Calculated properties

Mo12NiSi3 in Pmmm, (001) surface
functional: r²SCAN
adsorption energy of whole N2 in r2SCAN: -1.70 eV